Simulation summary

## elpasolite Cs2LiYCl6 in Fm-3m, cubic, pressure: 3 GPa
DFT-PBE results
total (electronic + ionic) dielectric constant: 8.2

## Li3Bi in P6_3/mmc, hexagonal, -0.8% uniaxial strain parallel to [0001]
DFT-PBE results
remark: doubtful
total (electronic + ionic) dielectric constant: 14.4

## CsAgCl2 in Cmcm, orthorhombic
DFT-PBEsol results
total (electronic + ionic) dielectric constant: 9.7

## SrSnO3 in R-3, rhombohedral, constrained to the CdSnO3 lattice
DFT-PBEsol results
total (electronic + ionic) dielectric constant: 9.0
experiment: unstrained SrSnO3 (Pnma): static permittivity 12 (ceramic)

## ordered Ba0.5Sr0.5TiO3 in Cm, monoclinic, +4.5% biaxial strain in (001), no Poisson relaxation
DFT-PBEsol results
remark: doubtful
total (electronic + ionic) dielectric constant: 96.1
experiment: unstrained Ba0.5Sr0.5TiO3 (alloy, cubic, Pm-3m): static permittivity 1182 (ceramic, 298 K, at 1 kHz, submicron grains)

## InGa2Al3N6 in P3m1
DFT-r2SCAN results
total (electronic + ionic) dielectric constant: 9.4

## CuAu-ordered GaAlN2 in P-4m2, -1% uniaxial strain along [001]
DFT-PBEsol results
total (electronic + ionic) dielectric constant: 9.3

## 4H-ZnS in P6_3mc, hexagonal, ε_biax = +3.6% in the (0001) plane
DFT-PBE results
total (electronic + ionic) dielectric constant: 10.2
experiment: unstrained ZnS (cubic, F-43m): static permittivity 8.37 (single crystal, 298 K)

## ordered Mg0.5Cd0.5S in P3m1, trigonal
DFT-PBE results
total (electronic + ionic) dielectric constant: 8.1

## oldhamite (CaS)
DFT-PBEsol results
total (electronic + ionic) dielectric constant: 11.6
experiment: static permittivity 9.3

## Ge2SSe3 in C2, -1.6% uniaxial strain along [001]
DFT-r2SCAN results
total (electronic + ionic) dielectric constant: 9.1

## ZnCl2 in R-3m, rhombohedral
PBE+D3(BJ) results
total (electronic + ionic) dielectric constant: 9.3

## natroxalate (NaCO2), -0.5% uniaxial strain parallel to [010]
DFT-PBEsol results
total (electronic + ionic) dielectric constant: 5.7

## Na2MoO4 in Fd-3m
DFT-r2SCAN results
total (electronic + ionic) dielectric constant: 5.9
experiment: static permittivity 4.1 (ceramic, microwave, 13.394 GHz)

## HfZrS4 in P2/m, +1% biaxial strain in the (100) plane
PBE+D3(BJ) results
remark: doubtful
total (electronic + ionic) dielectric constant: 34.2

## Ti2CO2 in I-4m2, tetragonal
DFT-PBEsol results
remark: doubtful
total (electronic + ionic) dielectric constant: 18.2

## Cd2ZnS3 in Imm2, at 3 GPa
DFT-PBE results
total (electronic + ionic) dielectric constant: 9.4

## ZnGa2S4 in I-4, tetragonal, constrained to the ZnGa2Se4 lattice
DFT-PBEsol results
total (electronic + ionic) dielectric constant: 10.0

## ordered Al0.25Ga0.75N in P-43m, cubic, constrained to the Sc3AlN4 lattice
DFT-PBEsol results
remark: doubtful
total (electronic + ionic) dielectric constant: 13.8

## H2CdO2 in P-3m1, -1.5% uniaxial strain along [0001], other dimensions held
r2SCAN+D3(BJ)-ATM results
total (electronic + ionic) dielectric constant: 7.6

## WMoSe4 in P-6m2, +1% biaxial strain in the (0001) plane
PBE+D3(BJ) results
remark: doubtful
total (electronic + ionic) dielectric constant: 14.1

## ordered Cd0.5Zn0.5S in P3m1, trigonal, ε_biax = -0.5% in the (0001) plane
DFT-PBEsol results
remark: doubtful
total (electronic + ionic) dielectric constant: 9.5

## antifluorite Li2Se
DFT-PBE results
total (electronic + ionic) dielectric constant: 8.2

## Mg4TeSe3 in P-43m
DFT-PBEsol results
total (electronic + ionic) dielectric constant: 7.5

## BaSrMgTeO6 in F-43m, cubic
DFT-PBEsol results
total (electronic + ionic) dielectric constant: 19.1

## ordered Mg0.75Zn0.25Se in C2/m, monoclinic
DFT-PBEsol results
remark: doubtful
total (electronic + ionic) dielectric constant: 27.0

## hexagonal ZnSe, ε_biax = -2% in the (0001) plane
DFT-PBE results
remark: doubtful
total (electronic + ionic) dielectric constant: 10.1
experiment: unstrained ZnSe (F-43m): static permittivity 9.2 (300 K)

## trigonal Li2ZrF6, ε_biax = +0.5% in the (0001) plane
DFT-PBEsol results
total (electronic + ionic) dielectric constant: 9.8

## WMoTe4 in Cm, at 4 GPa
PBE+D3(BJ) results
remark: doubtful
total (electronic + ionic) dielectric constant: 20.7

## MgCdZnTe3 in P3m1, trigonal
DFT-PBE results
remark: doubtful
total (electronic + ionic) dielectric constant: 10.9

## InH3O3 in P63/m
DFT-PBEsol results
total (electronic + ionic) dielectric constant: 6.6

## ZrO2 in Ccce, on the lattice of TiO2
DFT-PBEsol results
total (electronic + ionic) dielectric constant: 30.7
experiment: unstrained ZrO2 (phase not stated): static permittivity 25 (approximate value)